Computed values

Q: What does PBEsol give for Si: silicon with 3 Cu added and 1 Si removed, in charge state +1, structure 04a200?
A: The energy change from the start is -0.55 eV.

Q: What does PBEsol give for HfO2: the (−111) surface of monoclinic HfO2 with 1 O and 4 H added, structure adcc39?
A: The energy change from the start is -2.55 eV.